Calculated properties

1. two H on one O site, (2H)_O, in amorphous InGaZnO₄ with a low density of 4.75 g/cm³: HSE06 hybrid DFT (remark: a learned potential made the glass; not checked against measurements; the RPA puts such levels lower in energy) σ[ε(+2/0)], site-to-site 0.25 eV, standard deviation of the (+2/0) charge transition level over sites, after any downhill hop in each charge state 0.20 eV
2. Cl_O in amorphous In-Ga oxide (In:Ga = 2:1): r2SCAN meta-GGA (remark: a learned potential made the glass; not checked against measurements; some sites trap no further electrons; some of its traps are shallow in r2SCAN, and may ionise in a larger cell) σ[ε(+1/-1)], site-to-site 0.36 eV